Simulation summary

According to r2SCAN+rVV10, Mo(110) + 1.2 S/nm² (adsorbed on the bare surface) (0.84 nm² cell) (remark: from a provisional projection) has a mean ICOHP for S-Mo pairs where the added S binds to 4 Mo of -2.54 eV and a mean BO(S–Mo) by ICOBI, added S bonded to 4 Mo of 0.43.